Relaxed structures from a DFT study of these cases:
- a Si dangling bond (backed by two N and one O) with P in place of the Si near the interface of Si2N2O on Si(001)
- a Si dangling bond (backed by two N and one O) near the interface of Si2N2O on Si(001)

They can include metastable forms and reference structures, such as a clean host or a free molecule. Learned potentials proposed many of the starting structures, and made any amorphous part.

A periodic cell (H7N50O25PSi160, charge -2), relaxed in HSE06:
243
Lattice="11.5491 0 0 0 11.5491 0 -0.0578 0.2343 28.0609" pbc="T T T"
O 7.288 7.442 0.07
N 11.343 0.2 0.157
N 3.532 3.34 0.372
Si 9.537 3.913 0.728
Si 6.555 11.482 0.695
Si 1.402 7.827 0.836
Si 1.396 0.346 0.885
Si 5.834 7.45 0.872
Si 9.718 0.091 0.975
Si 5.131 3.661 0.977
Si 10.508 7.807 0.99
Si 2.117 4.053 1.14
Si 5.924 9.566 2.009
Si 1.9 9.826 2.039
Si 9.667 5.867 2.091
Si 5.836 1.775 2.159
Si 9.552 2.056 2.248
Si 9.754 9.665 2.244
Si 5.674 5.626 2.295
Si 1.98 6.036 2.319
Si 1.689 2.107 2.398
Si 3.91 9.749 3.356
Si 3.812 1.915 3.498
Si 7.717 5.774 3.5
Si 7.751 9.583 3.515
Si 7.658 1.98 3.609
Si 11.537 5.786 3.572
Si 0.093 9.75 3.607
Si 11.383 2.042 3.739
Si 3.85 5.92 3.701
Si 3.835 3.876 4.883
Si 7.717 3.91 4.938
Si 7.699 7.699 4.913
Si 0.001 7.766 4.908
Si 3.88 7.897 4.911
Si 7.698 11.546 4.886
Si 3.833 11.579 4.88
Si 11.519 0.073 5.008
Si 11.505 3.956 5.036
Si 5.764 0.056 6.245
Si 1.932 0.062 6.293
Si 1.937 3.889 6.285
Si 5.757 3.932 6.251
Si 1.936 7.785 6.267
Si 5.781 7.799 6.296
Si 9.621 7.752 6.292
Si 9.578 11.582 6.319
Si 9.583 3.928 6.355
Si 5.765 2.001 7.603
Si 1.939 5.83 7.611
Si 5.741 5.84 7.632
Si 1.923 1.986 7.653
Si 9.593 1.978 7.663
Si 9.595 5.845 7.688
Si 1.904 9.694 7.651
Si 5.768 9.72 7.655
Si 9.587 9.671 7.677
Si -0.015 1.99 9.001
Si 3.852 2.02 8.99
Si 7.662 2.005 9.007
Si 0.012 5.808 8.987
Si 3.824 5.818 9.011
Si 7.653 5.833 9.022
Si -0.014 9.691 9.019
Si 3.835 9.715 9.013
Si 7.664 9.72 9.044
Si 0.002 7.728 10.329
Si 3.822 7.757 10.329
Si -0.016 0.089 10.371
Si 3.834 0.123 10.361
Si 7.66 0.116 10.401
Si -0.009 3.899 10.395
Si 3.811 3.903 10.412
Si 7.659 3.902 10.409
Si 7.642 7.765 10.355
Si 9.607 7.733 11.638
Si 9.609 0.108 11.723
Si 1.914 0.169 11.722
Si 5.715 7.731 11.702
Si 1.915 7.764 11.695
Si 5.725 0.134 11.76
Si 1.888 3.9 11.809
Si 5.727 3.884 11.781
Si 9.607 3.894 11.757
Si 9.612 9.661 12.948
Si 1.898 9.749 12.952
Si 5.684 9.685 12.979
Si 5.733 5.82 13.104
Si 1.913 5.872 13.11
Si 9.566 5.861 13.055
Si 5.707 2.014 13.243
Si 9.646 1.985 13.172
Si 1.879 2.001 13.259
Si 7.651 9.559 14.205
Si 3.763 9.707 14.34
Si -0.011 9.832 14.278
Si 11.485 5.995 14.388
Si 7.717 1.95 14.521
Si 3.84 5.806 14.509
Si 7.66 5.786 14.459
Si 3.78 1.993 14.708
Si 11.502 2.042 14.691
Si 7.634 11.385 15.595
Si 3.752 7.813 15.715
Si 7.569 7.761 15.718
Si 11.504 8.003 15.663
Si -0.015 4.188 15.845
Si 7.794 3.9 15.891
Si 3.781 11.451 15.911
Si 11.418 11.497 15.941
Si 3.791 4.009 16.083
Si 9.522 8.241 16.89
Si 5.826 10.696 16.901
Si 1.828 7.873 17.078
Si 5.625 8.182 17.05
Si 5.879 3.667 17.227
Si 9.341 11.13 17.162
Si 9.706 4.438 17.293
Si 1.78 4.648 17.319
Si 1.808 11.115 17.257
O 9.277 0.999 18.027
N 1.663 6.307 18.021
N 1.884 9.456 17.977
N 9.064 9.601 18.038
N 6.073 2.196 18.268
H 10.016 3.379 18.274
Si 9.729 6.597 18.433
O 5.294 7.251 18.405
O 1.482 3.51 18.488
N 1.917 0.672 18.606
N 6.292 4.689 18.627
Si 6.138 0.5 18.737
N 8.223 7.171 19.07
Si 1.71 2.22 19.428
Si 5.475 5.976 19.411
Si 8.835 1.454 19.506
Si 6.628 3.263 19.509
Si 8.251 8.866 19.457
N 10.984 7.047 19.61
N 4.839 11.23 19.619
Si 3.295 0.351 19.707
Si 1.081 6.557 19.669
Si 1.631 9.459 19.678
N 7.475 0.485 19.891
H 7.871 6.691 19.892
O 6.769 9.397 19.929
N 3.35 2.056 19.974
N 8.229 3.015 19.972
N 4.086 5.129 19.985
O 0.053 9.657 20.017
N 2.075 7.908 20.315
O 10.109 1.175 20.466
N 2.505 10.632 20.599
Si 4.1 3.418 20.664
Si 10.794 8.404 20.676
O 5.691 3.127 20.843
N 1.318 5.321 20.778
O 6.222 6.505 20.81
Si 5.485 10.035 20.775
N 0.787 2.507 20.942
N 9.183 8.816 20.912
Si 2.979 5.477 21.231
N 4.677 8.622 21.463
Si 7.466 0.352 21.61
Si 10.835 2.071 21.614
Si 8.421 3.264 21.686
O 10.029 3.495 21.798
Si 1.321 3.917 21.8
Si 3.023 8.127 21.788
N 3.038 3.889 21.872
N 6.006 11.149 22.015
H 7.675 4.438 22.112
Si 5.865 7.46 22.107
O 11.439 8.144 22.135
Si 2.39 10.777 22.273
N 8.693 10.991 22.335
N 8.03 1.777 22.5
N 3.052 6.588 22.495
Si 8.638 9.307 22.46
N 7.132 8.479 22.732
O 1.072 11.488 22.805
O 3.606 11.64 22.788
N 2.409 9.227 22.938
N 10.747 1.428 23.238
Si 5.116 0.294 23.294
Si 9.132 0.717 23.416
N 5.135 2.022 23.374
H 6.021 2.507 23.384
N 0.802 4.295 23.447
N 5.376 6.371 23.44
H 6.76 8.799 23.627
Si 10.998 8.038 23.686
Si 0.826 1.092 23.912
O 7.928 5.988 23.855
N 10.474 6.469 23.927
N 9.676 9.119 23.883
N 2.194 2.157 23.97
Si 3.767 6.027 23.993
Si 3.874 2.637 24.313
N 3.49 4.359 24.438
Si 11.338 5.144 24.463
Si 6.507 5.956 24.606
P 1.959 9.405 24.561
Si 1.894 3.717 24.675
N 0.785 8.186 24.736
Si 9.18 5.895 24.834
N 5.391 11.349 24.881
N 8.528 11.568 24.906
N 9.918 4.349 25.054
O 6.527 4.483 25.279
N 3.237 6.938 25.349
Si 9.191 10.025 25.272
H 5.053 10.445 25.309
O 0.621 0.615 25.447
O 6.422 7.126 25.724
Si 1.574 7.098 25.84
N 0.735 5.605 25.877
N 4.145 2.129 25.97
Si 5.43 1.009 26.079
N 6.9 1.969 26.116
O 8.094 9.178 26.118
O 8.87 6.664 26.229
N 9.836 1.717 26.313
N 1.644 3.275 26.338
O 4.401 9.353 26.311
O 10.412 10.465 26.26
Si 8.278 0.984 26.371
Si 11.005 0.436 26.531
Si 9.811 3.411 26.467
Si 6.909 3.616 26.624
Si 7.659 7.702 26.587
Si 3.719 8.02 26.693
Si 2.957 2.464 27.149
Si 0.832 4.475 27.256
N 2.006 7.882 27.299
N 8.417 3.858 27.374
O 5.438 0.27 27.527
N 10.833 3.99 27.706
O 5.853 4.185 27.66
H 9.99 8.149 27.654
O 2.404 1.049 27.78
O 4.539 7.321 27.944
N 8.156 0.296 28.003

A periodic cell (H7N50O25PSi160, charge -3, net moment 1 μB), relaxed in HSE06:
243
Lattice="11.5491 0 0 0 11.5491 0 -0.0578 0.2343 28.0609" pbc="T T T"
O 7.289 7.437 0.068
N 11.344 0.2 0.153
N 3.533 3.337 0.369
Si 9.539 3.912 0.731
Si 6.556 11.479 0.699
Si 1.408 7.824 0.835
Si 1.397 0.343 0.885
Si 5.836 7.439 0.877
Si 9.719 0.089 0.976
Si 5.133 3.655 0.98
Si 10.515 7.803 0.988
Si 2.12 4.051 1.141
Si 5.923 9.561 2.006
Si 1.901 9.824 2.038
Si 9.673 5.865 2.09
Si 5.836 1.77 2.161
Si 9.554 2.054 2.247
Si 9.756 9.661 2.242
Si 5.683 5.616 2.298
Si 1.983 6.034 2.318
Si 1.691 2.105 2.397
Si 3.912 9.748 3.354
Si 3.813 1.915 3.499
Si 7.723 5.772 3.5
Si 7.753 9.581 3.51
Si 7.659 1.978 3.607
Si 11.54 5.787 3.572
Si 0.095 9.747 3.606
Si 11.385 2.039 3.735
Si 3.855 5.918 3.699
Si 3.835 3.876 4.886
Si 7.72 3.908 4.939
Si 7.701 7.698 4.914
Si 0.003 7.765 4.912
Si 3.884 7.897 4.911
Si 7.7 11.543 4.885
Si 3.835 11.577 4.88
Si 11.522 0.071 5.008
Si 11.508 3.953 5.034
Si 5.766 0.055 6.246
Si 1.934 0.062 6.294
Si 1.938 3.89 6.287
Si 5.76 3.932 6.252
Si 1.94 7.783 6.267
Si 5.783 7.799 6.297
Si 9.622 7.752 6.292
Si 9.58 11.581 6.318
Si 9.588 3.926 6.355
Si 5.766 2 7.602
Si 1.938 5.832 7.612
Si 5.742 5.841 7.63
Si 1.906 9.693 7.649
Si 1.924 1.985 7.654
Si 9.596 1.976 7.662
Si 9.596 5.845 7.684
Si 5.768 9.719 7.653
Si 9.588 9.67 7.673
Si -0.014 1.991 9.004
Si 3.854 2.02 8.991
Si 7.664 2.005 9.007
Si 0.01 5.811 8.988
Si 3.824 5.818 9.011
Si 7.653 5.832 9.02
Si -0.013 9.693 9.017
Si 3.836 9.714 9.012
Si 7.667 9.719 9.041
Si 0.001 7.732 10.331
Si 3.822 7.757 10.329
Si -0.014 0.089 10.373
Si 3.834 0.121 10.361
Si 7.66 0.114 10.399
Si -0.01 3.902 10.397
Si 3.81 3.902 10.414
Si 7.659 3.903 10.41
Si 7.643 7.765 10.354
Si 9.606 7.735 11.64
Si 9.608 0.11 11.721
Si 1.916 0.173 11.721
Si 5.716 7.73 11.701
Si 1.915 7.766 11.694
Si 5.727 0.135 11.756
Si 1.889 3.902 11.806
Si 5.727 3.884 11.778
Si 9.606 3.895 11.755
Si 9.609 9.663 12.949
Si 5.683 9.687 12.977
Si 1.898 9.752 12.952
Si 5.732 5.819 13.102
Si 1.915 5.873 13.108
Si 9.566 5.861 13.054
Si 5.706 2.014 13.239
Si 9.645 1.987 13.17
Si 1.878 2.004 13.258
Si 7.648 9.562 14.208
Si 3.764 9.709 14.341
Si -0.012 9.833 14.278
Si 11.486 5.993 14.388
Si 7.714 1.954 14.522
Si 3.839 5.808 14.511
Si 7.659 5.789 14.461
Si 3.78 1.996 14.71
Si 11.5 2.044 14.693
Si 7.631 11.391 15.596
Si 3.752 7.815 15.715
Si 7.566 7.763 15.718
Si 11.501 8.002 15.66
Si -0.015 4.186 15.845
Si 7.793 3.903 15.891
Si 3.779 11.455 15.911
Si 11.415 11.499 15.94
Si 3.789 4.01 16.082
Si 9.521 8.244 16.887
Si 5.824 10.697 16.899
Si 1.826 7.874 17.073
Si 5.624 8.186 17.051
Si 5.877 3.666 17.223
Si 9.339 11.133 17.159
Si 9.704 4.444 17.289
Si 1.78 4.652 17.314
Si 1.805 11.117 17.252
O 9.275 1 18.031
N 1.66 6.31 18.022
N 1.88 9.457 17.976
N 9.061 9.604 18.04
N 6.071 2.195 18.27
H 10.01 3.389 18.278
Si 9.729 6.602 18.431
O 5.293 7.252 18.407
O 1.484 3.518 18.491
N 1.915 0.677 18.603
N 6.289 4.688 18.628
Si 6.138 0.499 18.735
N 8.223 7.174 19.073
Si 1.708 2.224 19.425
Si 5.475 5.976 19.409
Si 8.831 1.454 19.507
Si 6.624 3.263 19.509
Si 8.251 8.869 19.456
N 10.984 7.049 19.613
N 4.839 11.234 19.622
Si 3.294 0.354 19.702
Si 1.082 6.56 19.668
Si 1.632 9.458 19.675
N 7.472 0.485 19.894
H 7.872 6.694 19.893
O 6.769 9.398 19.934
N 3.347 2.058 19.974
N 8.225 3.015 19.975
N 4.085 5.132 19.987
O 0.055 9.658 20.023
N 2.077 7.908 20.315
O 10.105 1.178 20.469
N 2.507 10.633 20.589
Si 4.097 3.421 20.663
Si 10.794 8.404 20.679
O 5.688 3.128 20.844
N 1.318 5.326 20.78
O 6.222 6.504 20.811
Si 5.482 10.036 20.776
N 0.782 2.514 20.941
N 9.183 8.819 20.912
Si 2.978 5.483 21.233
N 4.678 8.622 21.464
Si 7.462 0.352 21.612
Si 10.833 2.075 21.614
Si 8.416 3.263 21.687
O 10.023 3.498 21.799
Si 1.32 3.921 21.799
Si 3.019 8.134 21.795
N 3.036 3.893 21.872
N 6.003 11.147 22.019
H 7.669 4.437 22.113
Si 5.864 7.46 22.106
O 11.433 8.141 22.139
Si 2.38 10.779 22.262
N 8.69 10.992 22.337
N 8.025 1.778 22.503
N 3.052 6.592 22.498
Si 8.638 9.307 22.46
N 7.134 8.475 22.734
O 1.069 11.513 22.778
O 3.6 11.637 22.787
N 2.39 9.236 22.923
N 10.741 1.433 23.239
Si 5.108 0.287 23.298
Si 9.129 0.719 23.417
N 5.132 2.015 23.377
H 6.019 2.498 23.387
N 0.801 4.296 23.447
N 5.378 6.368 23.438
H 6.765 8.791 23.631
Si 11 8.039 23.692
Si 0.824 1.096 23.906
O 7.929 5.981 23.853
N 10.473 6.468 23.926
N 9.675 9.119 23.883
N 2.192 2.16 23.97
Si 3.767 6.029 23.996
Si 3.872 2.636 24.313
N 3.491 4.359 24.437
Si 11.341 5.146 24.464
Si 6.509 5.951 24.603
P 1.939 9.43 24.561
Si 1.894 3.721 24.677
N 0.779 8.184 24.745
Si 9.181 5.893 24.833
N 5.381 11.342 24.886
N 8.525 11.567 24.906
N 9.92 4.348 25.053
O 6.526 4.479 25.277
Si 9.19 10.025 25.272
H 5.055 10.436 25.322
O 0.616 0.62 25.441
N 3.246 6.936 25.354
O 6.425 7.121 25.721
Si 1.583 7.1 25.838
N 0.742 5.604 25.874
N 4.144 2.127 25.969
Si 5.428 1.006 26.08
N 6.899 1.966 26.113
O 8.093 9.176 26.117
O 8.87 6.664 26.226
N 9.835 1.717 26.312
N 1.644 3.274 26.338
O 4.447 9.33 26.343
O 10.412 10.466 26.257
Si 8.278 0.983 26.373
Si 11.005 0.437 26.529
Si 9.812 3.411 26.467
Si 6.909 3.612 26.624
Si 7.658 7.7 26.586
Si 3.736 8.006 26.702
Si 2.956 2.462 27.15
Si 0.834 4.475 27.257
N 2.019 7.876 27.302
N 8.418 3.858 27.372
O 5.438 0.274 27.53
N 10.834 3.991 27.703
O 5.851 4.177 27.658
H 9.993 8.147 27.653
O 2.403 1.045 27.775
N 8.156 0.294 28.001
O 4.543 7.288 27.953
